Computed values

When trigonal TiTaNbC3 in P3m1 (+2.25% biaxial strain in the (10-10) plane, other dimensions held) is calculated with MACE-MPA-0 (machine-learned potential), the E_strain is 24.71 meV/atom and the avg. in-plane stress (+ = tension) is 15.20 GPa. When trigonal Y2InAlN4 in P3m1 is calculated with PBEsol (remark: without LO-TO splitting), the highest Γ-point phonon frequency is 743 cm⁻¹. We ran PBEsol on NaLaRu2O6 in Amm2 (+2% biaxial strain in the (001) plane) and found that its magnetization M is 0.10 Bohr magnetons per atom. When hexagonal AgCNS in P63mc is calculated with PBEsol0, the theoretical minimum direct band gap is 3.690 eV. When orthorhombic PdMnO3 in Pmma is calculated with PBE+U, the maximum atom-resolved spin moment is 4.480 μB. We ran PBEsol on cubic BaFeO3 in Pm-3m (spins alternating (110) planes) and found that its density of states N(E) averaged over approximately E_F ± 0.4 eV is 0.285 states/eV per atom, its maximum atom-resolved spin moment is 2.742 μB and its energy relative to the ferromagnetically initialized state is 128.3 meV per Fe atom. When trigonal CaH2O2 in P-3m1 (+4.5% biaxial strain in the (0001) plane) is calculated with HSE06, the theoretical minimum direct band gap is 5.550 eV. When KNaMg2As2 in P4mm (+1.5% biaxial strain in the (100) plane) is calculated with PBEsol, the atomic volume is 25.3 Å3/atom. When tetragonal ZrW4N5 in I4/m is calculated with r²SCAN (remark: doubtful), the density of states N(E) averaged over approximately E_F ± 0.2 eV is 0.336 states/eV per atom. When orthorhombic WTeO3Se3 in Cmm2 (at 2 GPa) is calculated with LDA, the length of lattice vector a is 7.660 Å, the b-axis length is 9.326 Å, the c-axis lattice parameter is 5.340 Å, the density is 5.192 g/cc, the mean nearest-neighbour distance is 2.098 Å and the shortest W–neighbor distance in the first coordination shell is 1.722 Å. When orthorhombic ZnGeN2 in Pna21 (+2.4% biaxial strain in the (010) plane) is calculated with PBE, the longest N bond length in the first coordination shell is 2.110 Å and the (010) out-of-plane strain is -1.409 %. When La2YAlO6 in C2/m is calculated with LDA, the reciprocal of the direction-averaged inverse hole effective mass is 1.299 m_0. When monoclinic CrFeB8 in P2/m (+3% uniaxial strain along [100]) is calculated with PBEsol, the density of states N(E) averaged over approximately E_F ± 0.2 eV is 0.256 states/eV per atom, the E_strain is 9.325 meV/atom and the applied uniaxial stress (σ > 0 for tension) is 13.50 GPa. We ran LDA on tetragonal RbZrFeAs2 in I-4m2 (spins alternating (110) planes) and found that its theoretical E_g is 0.00 eV. We ran SevenNet-l3i5+D3(BJ) (machine-learned potential) on trigonal Li2SbOF5 in P31 and found that its Voigt–Reuss–Hill shear modulus is 34.23 GPa, its Young's modulus E in the Hill approximation is 84.65 GPa, its single-crystal elastic constant C11 is 92.11 GPa, its single-crystal elastic constant C12 is 28.08 GPa, its single-crystal elastic constant C13 is 33.83 GPa and its single-crystal elastic constant C33 is 109.1 GPa. We ran PET-MAD-S 1.6 (machine-learned potential) on trigonal Pb2MgSe3 in P-3m1 and found that its atomic volume is 26.4 Å3/atom.